Relaxed structures from a DFT study of the step MoO2Cl2 → MoO2Cl* + Cl* on bare monoclinic WO3(001)

They can include metastable forms, forms that only their symmetry keeps from distorting, and reference structures, such as a clean host or a free molecule. Many lattices were held, and may come from another functional. Learned potentials proposed many of the starting structures, and made any amorphous part.

A slab (2 Cl, 1 Mo, 98 O and 32 W atoms), relaxed in r2SCAN+rVV10 with the first 64 atoms held:
133
Lattice="10.4162 0 0 -0.0416 10.4161 0 0 0 28" pbc="T T F"
O 4.424 1.112 4.75
O 9.612 6.32 4.75
O 9.318 1.441 4.757
O 4.089 6.649 4.757
W 4.149 1.048 6.411
W 9.277 1.123 6.412
O 2.88 4.854 6.449
W 4.048 6.331 6.412
W 9.336 6.256 6.411
O 8.067 10.062 6.449
O 2.665 2.281 6.532
O 8.126 4.812 6.496
O 5.561 5.127 6.531
O 7.852 7.489 6.532
O 2.897 10.02 6.496
O 0.332 10.335 6.531
O 7.856 2.3 6.921
O 5.28 2.561 6.944
O 0.368 5.108 6.918
O 2.628 7.508 6.921
O 0.051 7.769 6.944
O 5.555 10.316 6.918
O 0.109 2.528 6.99
O 5.297 7.737 6.99
W 1.564 3.659 7.157
W 6.673 3.763 7.158
W 6.751 8.867 7.157
W 1.444 8.971 7.158
O 9.296 0.739 8.714
O 3.805 1.02 8.726
O 4.067 5.947 8.714
O 8.992 6.228 8.726
O 1.916 3.687 8.845
O 7.103 8.895 8.845
O 6.723 4.072 8.854
O 1.494 9.28 8.854
W 4.215 0.994 10.415
W 9.344 1.102 10.414
O 5.624 2.179 10.416
W 9.402 6.202 10.415
W 4.115 6.31 10.414
O 0.395 7.387 10.416
O 0.459 2.131 10.477
O 8.207 2.538 10.478
O 0.05 4.708 10.475
O 5.646 7.339 10.477
O 2.979 7.746 10.478
O 5.237 9.916 10.475
O 3.039 2.491 10.983
W 1.601 3.622 11.043
W 6.707 3.693 11.043
O 5.211 4.751 10.972
O 7.883 5.107 11.034
O 2.626 5.152 10.973
O 8.226 7.699 10.983
W 6.788 8.83 11.043
W 1.478 8.902 11.043
O -0.018 9.959 10.972
O 2.654 10.315 11.034
O 7.813 10.36 10.973
O 4.554 1.029 12.607
O 9.432 1.367 12.618
O 9.741 6.237 12.607
O 4.203 6.575 12.618
O 6.74 3.257 12.726
O 1.196 3.593 12.749
O 1.501 8.463 12.726
O 6.373 8.808 12.735
O 3.083 4.678 14.249
W 9.44 0.918 14.329
W 4.153 0.989 14.303
O 2.695 2.098 14.338
W 4.219 6.132 14.301
W 9.323 6.228 14.313
O 7.875 7.33 14.304
O 3.109 9.857 14.339
O 8.253 9.914 14.308
O 8.333 4.678 14.394
O 5.746 5.106 14.356
O 0.512 10.312 14.395
O 7.946 2.097 14.846
O 5.271 2.506 14.827
W 1.534 3.632 14.835
O 2.701 7.261 14.818
O 0.132 2.485 14.908
W 6.803 3.532 14.91
O 0.524 5.137 14.857
O 0.051 7.726 14.859
O 5.281 7.664 14.915
W 1.599 8.736 14.905
W 6.707 8.82 14.908
O 5.684 10.343 14.881
O 4.153 5.755 16.441
O 9.414 0.677 16.501
O 3.865 0.931 16.475
O 9.066 6.201 16.471
O 2.046 3.581 16.575
O 6.773 3.891 16.609
O 7.152 8.712 16.581
O 1.733 9.1 16.598
O 0.152 4.616 18.113
W 4.277 0.822 18.158
O 0.568 2.021 18.219
W 4.161 6.06 18.15
W 9.487 6.109 18.169
O 0.524 7.26 18.217
W 9.315 0.86 18.276
O 8.265 2.409 18.272
O 5.31 9.789 18.272
O 5.649 2.017 18.441
O 5.712 7.154 18.367
O 3.165 7.603 18.429
W 1.673 3.397 18.506
O 0.121 9.845 18.615
O 7.848 10.198 18.637
O 7.995 5.021 18.737
O 2.712 5.059 18.719
O 3.147 2.384 18.785
O 5.283 4.68 18.817
O 8.376 7.573 18.822
W 6.843 3.563 18.884
W 6.828 8.578 18.868
W 1.603 8.756 18.863
O 2.813 10.255 18.917
O 1.202 3.609 20.361
O 9.971 5.902 20.382
O 6.936 3.284 20.549
O 1.5 8.414 20.515
O 6.506 8.669 20.527
Cl 9.574 1.259 20.638
Mo 0.407 4.849 21.457
O 1.611 5.74 22.199
Cl 9.473 4.019 23.025

A slab (2 Cl, 1 Mo, 98 O and 32 W atoms), relaxed in rev-vdW-DF2 with the first 64 atoms held:
133
Lattice="10.4162 0 0 -0.0416 10.4161 0 0 0 28" pbc="T T F"
O 4.424 1.112 4.75
O 9.612 6.32 4.75
O 9.318 1.441 4.757
O 4.089 6.649 4.757
W 4.149 1.048 6.411
W 9.277 1.123 6.412
O 2.88 4.854 6.449
W 4.048 6.331 6.412
W 9.336 6.256 6.411
O 8.067 10.062 6.449
O 2.665 2.281 6.532
O 8.126 4.812 6.496
O 5.561 5.127 6.531
O 7.852 7.489 6.532
O 2.897 10.02 6.496
O 0.332 10.335 6.531
O 7.856 2.3 6.921
O 5.28 2.561 6.944
O 0.368 5.108 6.918
O 2.628 7.508 6.921
O 0.051 7.769 6.944
O 5.555 10.316 6.918
O 0.109 2.528 6.99
O 5.297 7.737 6.99
W 1.564 3.659 7.157
W 6.673 3.763 7.158
W 6.751 8.867 7.157
W 1.444 8.971 7.158
O 9.296 0.739 8.714
O 3.805 1.02 8.726
O 4.067 5.947 8.714
O 8.992 6.228 8.726
O 1.916 3.687 8.845
O 7.103 8.895 8.845
O 6.723 4.072 8.854
O 1.494 9.28 8.854
W 4.215 0.994 10.415
W 9.344 1.102 10.414
O 5.624 2.179 10.416
W 9.402 6.202 10.415
W 4.115 6.31 10.414
O 0.395 7.387 10.416
O 0.459 2.131 10.477
O 8.207 2.538 10.478
O 0.05 4.708 10.475
O 5.646 7.339 10.477
O 2.979 7.746 10.478
O 5.237 9.916 10.475
O 3.039 2.491 10.983
W 1.601 3.622 11.043
W 6.707 3.693 11.043
O 5.211 4.751 10.972
O 7.883 5.107 11.034
O 2.626 5.152 10.973
O 8.226 7.699 10.983
W 6.788 8.83 11.043
W 1.478 8.902 11.043
O -0.018 9.959 10.972
O 2.654 10.315 11.034
O 7.813 10.36 10.973
O 4.554 1.029 12.607
O 9.432 1.367 12.618
O 9.741 6.237 12.607
O 4.203 6.575 12.618
O 6.739 3.261 12.741
O 1.5 8.467 12.741
O 1.201 3.591 12.764
O 6.378 8.803 12.75
W 9.43 0.936 14.347
W 4.182 0.983 14.322
O 3.117 4.648 14.275
W 4.21 6.149 14.319
W 9.353 6.219 14.333
O 7.859 7.293 14.344
O 8.287 9.882 14.33
O 2.675 2.065 14.371
O 8.367 4.649 14.429
O 5.772 5.133 14.39
O 3.141 9.831 14.37
O 0.537 10.337 14.436
O 5.249 2.53 14.847
O 2.677 7.233 14.83
O 7.917 2.065 14.855
O 0.105 2.507 14.933
W 1.555 3.616 14.862
W 6.802 3.554 14.935
O 0.556 5.157 14.871
O 0.032 7.745 14.878
O 5.259 7.689 14.942
W 1.598 8.757 14.933
W 6.729 8.807 14.936
O 5.718 10.365 14.894
O 9.416 0.682 16.543
O 3.873 0.922 16.513
O 4.173 5.76 16.484
O 9.083 6.196 16.523
O 2.036 3.574 16.619
O 7.152 8.71 16.626
O 1.746 9.078 16.645
O 6.79 3.878 16.652
W 4.268 0.829 18.212
O 0.129 4.58 18.193
W 4.199 6.034 18.209
W 9.473 6.111 18.238
W 9.365 0.822 18.334
O 0.602 1.982 18.294
O 0.557 7.221 18.306
O 8.316 2.425 18.355
O 5.741 7.135 18.442
O 5.283 9.765 18.354
O 5.686 1.987 18.488
O 3.199 7.608 18.533
W 1.67 3.412 18.572
O 0.107 9.79 18.655
O 7.828 10.222 18.697
O 3.178 2.405 18.837
O 7.971 5.045 18.807
O 2.695 5.077 18.767
W 6.881 3.52 18.949
O 5.274 4.639 18.865
O 8.4 7.601 18.882
W 6.827 8.6 18.949
W 1.642 8.717 18.945
O 2.786 10.272 18.977
O 1.212 3.592 20.447
O 9.959 5.87 20.481
O 6.952 3.254 20.633
O 1.514 8.421 20.618
O 6.52 8.675 20.625
Cl 9.596 1.212 20.711
Mo 0.411 4.822 21.563
O 1.62 5.728 22.308
Cl 9.483 3.97 23.137

A slab (2 Cl, 1 Mo, 98 O and 32 W atoms), relaxed in PBEsol with the first 64 atoms held:
133
Lattice="10.4162 0 0 -0.0416 10.4161 0 0 0 28" pbc="T T F"
O 4.424 1.112 4.75
O 9.612 6.32 4.75
O 9.318 1.441 4.757
O 4.089 6.649 4.757
W 4.149 1.048 6.411
W 9.277 1.123 6.412
O 2.88 4.854 6.449
W 4.048 6.331 6.412
W 9.336 6.256 6.411
O 8.067 10.062 6.449
O 2.665 2.281 6.532
O 8.126 4.812 6.496
O 5.561 5.127 6.531
O 7.852 7.489 6.532
O 2.897 10.02 6.496
O 0.332 10.335 6.531
O 7.856 2.3 6.921
O 5.28 2.561 6.944
O 0.368 5.108 6.918
O 2.628 7.508 6.921
O 0.051 7.769 6.944
O 5.555 10.316 6.918
O 0.109 2.528 6.99
O 5.297 7.737 6.99
W 1.564 3.659 7.157
W 6.673 3.763 7.158
W 6.751 8.867 7.157
W 1.444 8.971 7.158
O 9.296 0.739 8.714
O 3.805 1.02 8.726
O 4.067 5.947 8.714
O 8.992 6.228 8.726
O 1.916 3.687 8.845
O 7.103 8.895 8.845
O 6.723 4.072 8.854
O 1.494 9.28 8.854
W 4.215 0.994 10.415
W 9.344 1.102 10.414
O 5.624 2.179 10.416
W 9.402 6.202 10.415
W 4.115 6.31 10.414
O 0.395 7.387 10.416
O 0.459 2.131 10.477
O 8.207 2.538 10.478
O 0.05 4.708 10.475
O 5.646 7.339 10.477
O 2.979 7.746 10.478
O 5.237 9.916 10.475
O 3.039 2.491 10.983
W 1.601 3.622 11.043
W 6.707 3.693 11.043
O 5.211 4.751 10.972
O 7.883 5.107 11.034
O 2.626 5.152 10.973
O 8.226 7.699 10.983
W 6.788 8.83 11.043
W 1.478 8.902 11.043
O -0.018 9.959 10.972
O 2.654 10.315 11.034
O 7.813 10.36 10.973
O 4.554 1.029 12.607
O 9.432 1.367 12.618
O 9.741 6.237 12.607
O 4.203 6.575 12.618
O 6.74 3.291 12.74
O 1.503 8.499 12.74
O 6.411 8.804 12.749
O 1.231 3.592 12.762
W 4.208 0.992 14.322
O 3.095 4.697 14.305
W 4.197 6.188 14.322
W 9.38 6.227 14.333
W 9.418 0.975 14.35
O 2.719 2.113 14.397
O 8.335 4.703 14.441
O 5.738 5.129 14.411
O 7.906 7.342 14.375
O 3.109 9.886 14.386
O 8.267 9.929 14.366
O 0.505 10.333 14.458
O 7.947 2.124 14.823
O 5.286 2.516 14.819
O 0.534 5.139 14.841
O 2.705 7.294 14.799
O 0.069 7.732 14.848
O 0.137 2.499 14.899
W 1.574 3.619 14.852
W 6.796 3.591 14.922
O 5.293 7.686 14.899
W 1.589 8.797 14.924
W 6.749 8.812 14.93
O 5.701 10.349 14.855
O 9.411 0.753 16.541
O 3.928 0.944 16.508
O 4.166 5.853 16.483
O 9.136 6.228 16.518
O 1.999 3.6 16.616
O 6.777 3.867 16.64
O 7.097 8.737 16.633
O 1.724 9.064 16.639
W 4.257 0.872 18.214
O 0.155 4.646 18.206
W 4.189 6.086 18.207
W 9.456 6.145 18.241
W 9.361 0.868 18.328
O 0.56 2.054 18.304
O 8.272 2.436 18.36
O 0.516 7.281 18.362
O 5.3 9.839 18.411
O 5.647 2.051 18.519
O 5.692 7.209 18.486
O 3.157 7.624 18.55
W 1.655 3.46 18.564
O 0.121 9.863 18.639
O 7.973 5.058 18.743
O 7.858 10.228 18.681
O 3.141 2.416 18.808
O 5.29 4.704 18.824
O 2.72 5.085 18.75
W 6.859 3.554 18.927
O 8.357 7.609 18.853
W 1.624 8.757 18.939
O 2.785 10.292 18.925
W 6.817 8.648 18.953
O 1.218 3.645 20.437
O 9.898 5.855 20.463
O 6.941 3.338 20.611
O 1.514 8.517 20.615
O 6.564 8.724 20.631
Cl 9.577 1.273 20.687
Mo 0.356 4.824 21.547
O 1.517 5.757 22.317
Cl 9.451 3.943 23.104
